Simulation summary

According to LDA, a (11-20) slab of rhombohedral ordered Ga0.4Al0.6As0.8Sb0.2 (R3m) (8.3 Å thick film) has a calculated band gap of 0.92 eV.